| Compound | Case | Theory | Remark | Quadrupole coupling C_Q of ¹⁷O [MHz] | Field-gradient asymmetry η |
|---|---|---|---|---|---|
| amorphous InGaZnO4 of low density (4.75 g/cm³) | O atom (neighbours Ga at 1.82 Å (which has 4 O), In at 2.09 Å (4 O), In at 2.13 Å (3 O); 3.35 Å from the defect) at an O vacancy holding one H (charge -1; as H on metal; the missing O was bonded to 1 In, 1 Ga and 1 Zn; nearest metals In at 2.0 Å, Zn at 2.0 Å, Ga at 2.0 Å, Ga at 3.0 Å and Zn at 3.7 Å) | LAK on r²SCAN geometries | such values missed their lab check; a learned potential made the glass; it may ionize in a larger cell; metals trap two of the electrons, and in HSE06 such forms are almost never as stable as charge +1 | 3.78 | 0.47 |